Calculated properties

Task: estimate the r2SCAN+rVV10 result for a free-standing (10-11) film of 8 cation layers cut from hexagonal (P-3m1) La2O3 (clean slab, indexed to a 3.9 × 3.9 × 6.1 Å bulk cell) (remark: the same calculation in HSE06 missed its lab check; the k-mesh can miss a band edge).
Answer: ionisation energy from the bulk band edge (mean of both faces) 2.35 eV

Q: What does r2SCAN+rVV10 give for a polar o-phase (Pca21) HfO2 (111) film with 4 layers of metal ions and vacuum on both sides (c as the polar axis, uptake of 4 H2O per surface plus transfer of 1 H⁺ from the positive to the negative surface, cell area 45 Å²) (remark: the same calculation in HSE06 missed its lab check; some molecules are loosely bound and turn easily; sensitive to the arrangement of H; the k-mesh can miss a band edge)?
A: The ionisation energy from the bulk band edge (polarisation's positive face) is 6.23 eV and the bulk-referenced ionization potential of the negatively polarized surface is 5.29 eV.

Task: estimate the one-shot HSE06 on r2SCAN+rVV10 orbitals and geometries result for a polar o-phase (Pca21) Hf0.5Zr0.5O2 (010) film with 8 layers of metal ions and vacuum on both sides (P along c, Hf and Zr ordered on alternate planes, F substituted for 2 O per 27 Å² on each face, 2 F per O removed) (remark: this method missed its lab check; the k-mesh can miss a band edge).
Answer: ionisation energy from the bulk band edge (mean of both faces) 8.56 eV

Q: What does one-shot HSE06 on r2SCAN+rVV10 orbitals and geometries give for a slab model of the tetragonal ZrO2 (001) surface (P42/nmc, free-standing, 2 cation layers) (clean slab, indexed to a 3.6 × 3.6 × 5.2 Å bulk cell) (remark: not checked against measurements; the k-mesh can miss a band edge)?
A: The IP (average of both sides) is 8.39 eV, the electron affinity averaged over both surfaces is 3.00 eV and the calculated bandgap energy (counting any surface states) is 5.38 eV.

Q: What does r2SCAN+rVV10 give for a self-standing TiO2(001) film of 6 cationic layers derived from the bulk brookite structure (planes indexed in a 9.2 Å × 5.4 Å × 5.1 Å cell, no surface passivation, after in-plane cell relaxation, using pre-relaxation areas) (remark: not checked against measurements; the k-mesh can miss a band edge)?
A: The IP (average of both sides) is 7.55 eV, the electron affinity averaged over both surfaces is 4.73 eV and the calculated bandgap energy (counting any surface states) is 2.82 eV.